Calculated properties

PBE+rVV10L predicts that Zr$_{3}$HfO$_{8}$ (space group P4/mmm) (at 4.5 GPa) has an electron effective mass of 0.82 m0.

r2SCAN predicts that HfTiSnSiO$_{8}$ (space group I$\bar{4}$m2) (remark: doubtful: the k-points may have missed a band edge, or a crossing of bands) has an electron effective mass of 2.94 m0.

r2SCAN predicts that ScTaO4 (space group I41md) has an electron effective mass of 0.97 m0.

WC predicts that Ba$_{2}$ZrSnO$_{6}$ (space group P4/mmm) has an electron effective mass of 0.29 m0.